Calculated properties

Cu2ZnCl4 in I-42m by DFT (PBEsol) → lowest optical phonon at the zone centre (negative if imaginary) 57.63 cm⁻¹, mean electronic relative permittivity 4.088, long-wavelength refractive index (mean over directions) 2.022
Ti6RuSi11 in P1, middle pair by MS-PBEl → density of states within about 0.4 eV of the Fermi level 0.459 states/eV per atom
TaMoNiAl in F-43m by vdW-DF3-opt2 → density of states within about 0.2 eV of the Fermi level 0.479 states/eV per atom, mean Fermi velocity 2.351 10⁵ m/s
CePdSb2 in P4/nmm, neutral Pd-on-Sb antisite (8-fold site), 32-atom cell by HISS (remark: doubtful) → density of states within about 0.4 eV of the Fermi level 0.691 states/eV per atom
HfTaSnSe6 in Cm, sheet, 2 layers by optB88-vdW → work function 5.45 eV
KBiSeTe in R3m, (11-20) surface, 8.7 Å film by r²SCAN+D4 → calculated band gap 1.79 eV
SnZnCrSe₄ in Imma, germanium substituting for tin, 1 in 4 by HSE06 hybrid DFT → density of states within about 0.4 eV of the Fermi level 0.226 states/eV per atom, spin polarisation near the Fermi level 32.22 %, net spin moment of the cell 11.16 μB, largest spin moment on one atom 3.146 μB
Li₂NbO₃ in C2/m, cadmium substituting for lithium (site 3 of 3), 1 in 12 by PET-OMat-S (machine-learned potential) → substitution energy 3.96 eV
YAuBi₂, thin (101)-oriented layer, about 8 Å thick ({112} on the underlying tetragonal axes) by r2SCAN meta-GGA (remark: doubtful: this method may have relaxed the cell to another structure than the given one) → density of states within about 0.2 eV of the Fermi level 0.281 states/eV per atom
Ta3Mo2Fe in P4/mmm by r2SCAN meta-GGA → density of states within about 0.2 eV of the Fermi level 0.643 states/eV per atom, spin polarisation near the Fermi level 22.53 %, shear modulus (Hill average) 81.62 GPa, Young's modulus (Hill average) 218.4 GPa, elastic constant C11 366.7 GPa, elastic constant C12 151.1 GPa
Hf2Si in I4/mcm, Fe substituting for Hf, 1 in 16 by r2SCAN meta-GGA → substitution energy 2.23 eV
YRh2Sn in P4/mmm, neutral Y-on-Sn antisite, 32-atom cell by SG4 → density of states within about 0.4 eV of the Fermi level 0.501 states/eV per atom